compound, space group, case, theory, result
BeCdHgTe3, Cm, -, TM, formation energy -0.21 eV per atom
AlGa2PSb2, "P3m1, trigonal", under biaxial strain of +2% in the (10-10) plane, GGA-PBEsol, "density of states within about 0.2 eV of the Fermi level 0.044 states/eV per atom; energy relative to the unstrained cell 7.467 meV/atom; mean in-plane stress, positive in tension 2.275 GPa"
NiFe2Si, "Imm2, orthorhombic", -, HSE06 hybrid DFT, density of states within about 0.4 eV of the Fermi level 0.152 states/eV per atom; spin polarisation near the Fermi level 60.10 %; largest spin moment on one atom 3.245 μB
GaZnTiZr, "I-4m2, tetragonal", -, GGA-PBEsol, phonon-limited resistivity at 300 K 34.6 μΩ cm